{"formula": "YZr₂Ir₂In₃", "sg": "Amm2", "xc": "r2SCAN meta-GGA", "resistivity times mean free path along worst axis [×10⁻¹⁶ Ω m²]": 26.1}